DFT results

| Formula | Space group | System | Functional | Remark | Result |
|---|---|---|---|---|---|
| cubic Al | Fm-3m | W replacing Al at the coherent twin interface with (111) twin plane | RPBE on rescaled r²SCAN geometries (VASP) | not checked against measurements; the reference site may not be converged | segregation energy (on the site nearest the fault plane, negative if bound) -0.053 eV |
| gas-phase reaction MoOCl4 + C6H5OH → Mo(OC6H5)(OH)Cl4 | - | second reactant: a molecular model of a phenolic hydroxyl; surface modeled: an oxidised carbon mask, or a resist | ωB97X-D3(BJ) | - | Hirshfeld charge on the Mo in the product 0.82 e |
| monoclinic HfO2 | P21/c | C on O's site next to F on O's site, charge 0, spin 1/2, on the O site with 4 Hf at a mean 2.20 Å and the O site with 3 Hf at a mean 2.08 Å, about C1 symmetry, nucleus: Hf with 6 O at 2.06 to 2.25 Å and 1 C at 2.24 Å, 2.24 Å from the atom with the most spin | HSE06 hybrid DFT | this charge is never the stable one; the isotropic part lacks core polarization | principal ¹⁷⁷Hf hyperfine value (smallest in size) 53.1 MHz; principal ¹⁷⁷Hf hyperfine value (middle in size) 53.6 MHz; principal ¹⁷⁷Hf hyperfine value (largest in size) 75.8 MHz |
| hexagonal GaN (gallium nitride) | P6₃mc | 1/3[1-100](0001) slip, glide set, free-electron concentration of 10×10²⁰ cm⁻³ | r2SCAN meta-GGA | - | slip vector length 1.838 Å |